Computed values

Crystal, Space group, System, Theory, Remark, Surface energy [J/m2]
intermetallic Cr5Ga (12-32) surface, #164, -, r²SCAN, -, 2.40
calcium tetraboride (111) surface, #127, -, r²SCAN, -, 1.94
orthorhombic silicon(IV) selenide (130) surface, -, -, r²SCAN+rVV10, -, 0.13
intermetallic CuAuSn (114) surface, #139, -, r²SCAN, -, 0.86
ZrNb2C2, C2/c, (11-1) surface, r²SCAN, -, 2.25
Si2BP (001) surface, #122, -, r²SCAN, may be polar, 1.82
intermetallic TcRu (0001) surface, #187, -, r²SCAN, -, 2.61
gadolinium aluminum oxide (Gd3AlO6), #36, (110) surface, r²SCAN, -, 1.07
magnesium molybdenum nitride (Mg3MoN4), #121, (101) surface, r²SCAN, -, 1.86
phenacite (beryllium orthosilicate), -, (11-20) surface, r²SCAN+rVV10, -, 1.97
SbSe2 (001) surface, #12, -, r²SCAN+rVV10, -, 0.21
Fe2CoGa, F-43m, (210) surface, r²SCAN, -, 2.10
half-Heusler SnPdTi (111) surface, -, -, r²SCAN, -, 1.63
intermetallic ScNi5 (0001) surface, #191, -, r²SCAN, -, 2.12
Al2SrAs2O7 (0001) surface, #148, -, r²SCAN, may be polar, 1.97
titanium tin oxide (Ti2Sn3O10), #4, (101) surface, r²SCAN, -, 1.37
mercury zinc telluride (HgZn3Te4), #31, (010) surface, r²SCAN, -, 0.21
CuYSeS (10-13) surface, #156, -, r²SCAN, -, 0.50
potassium silver tin selenide (K2Ag2SnSe4), #13, (11-1) surface, r²SCAN+rVV10, -, 0.38
intermetallic Y3Ag (100) surface, #62, -, r²SCAN, -, 1.09
rock-salt lead polonide (211) surface, -, -, r²SCAN+rVV10, -, 0.45
magnesium manganese oxide (Mg3MnO4), #139, (001) surface, r²SCAN+U, -, 0.99
niobium manganese carbide (Nb3Mn3C), #227, (110) surface, GGA-PBEsol, -, 3.12
mercury ferrite (110) surface, #227, -, r²SCAN, -, 1.00